First-principles data

Crystal  System  Theory  Remark  Result
a shorted capacitor of polar (Pca21) Hf0.5Zr0.5O2 (111) between Ru(0001) electrodes  6 cation planes thick, ordered alloy, hcp Ru strained to fit the film, abrupt single-domain model, polarization counted from cubic fluorite, with 1/4 O removed for each outermost cation at its top interface, polarized toward the top interface, at the interface that the polarization points toward  r2SCAN+rVV10  not checked against measurements  density of atomic contacts across the interface between film-side O and electrode-side Ru 4.4 per nm²; shortest distance from a film oxygen atom to an electrode ruthenium atom 2.05 Å; mean interfacial bond length between film O and electrode Ru 2.09 Å; density of atomic contacts across the interface between film-side Zr and electrode-side Ru 17.7 per nm²; shortest distance from a film zirconium atom to an electrode ruthenium atom 2.79 Å; mean interfacial bond length between film Zr and electrode Ru 3.33 Å
(001)-oriented SrRuO₃/P4mm-PbTiO₃/SrRuO₃ heterostructure with RuO₂-terminated electrodes under short-circuit boundary conditions  21 cation planes thick, ending in PbO, cubic perovskite SrRuO3 strained to fit the film, abrupt single-domain model, at the interface that the polarization points away from  r2SCAN+rVV10  not checked against measurements  density of atomic contacts across the interface between film-side O and electrode-side Ru 6.6 per nm²; shortest distance from a film oxygen atom to an electrode ruthenium atom 1.93 Å; mean interfacial bond length between film O and electrode Ru 1.93 Å
(001)-oriented SrRuO₃/P4mm-BaTiO₃/SrRuO₃ heterostructure with RuO₂-terminated electrodes under short-circuit boundary conditions  21 cation planes thick, ending in BaO, cubic perovskite SrRuO3 strained to fit the film, abrupt single-domain model, at the interface that the polarization points toward  r2SCAN+rVV10  not checked against measurements  density of atomic contacts across the interface between film-side O and electrode-side Ru 6.4 per nm²; shortest distance from a film oxygen atom to an electrode ruthenium atom 2.06 Å; mean interfacial bond length between film O and electrode Ru 2.06 Å; density of atomic contacts across the interface between film-side Ba and electrode-side O 25.4 per nm²; shortest distance from a film barium atom to an electrode oxygen atom 2.80 Å; mean interfacial bond length between film Ba and electrode O 2.80 Å
shorted ferroelectric capacitor with P4mm KNbO₃(001) meeting the terminal Ru plane of RuAl(001) at both interfaces  17 cation planes thick, ending in KO, CsCl-type RuAl strained to fit the film, abrupt single-domain model, at the interface that the polarization points away from  r2SCAN+rVV10  not checked against measurements; the electrode is strained by up to 5.8%  density of atomic contacts across the interface between film-side O and electrode-side Ru 6.3 per nm²; shortest distance from a film oxygen atom to an electrode ruthenium atom 1.91 Å; mean interfacial bond length between film O and electrode Ru 1.91 Å; density of atomic contacts across the interface between film-side K and electrode-side Ru 31.7 per nm²; shortest distance from a film potassium atom to an electrode ruthenium atom 2.69 Å; mean interfacial bond length between film K and electrode Ru 3.42 Å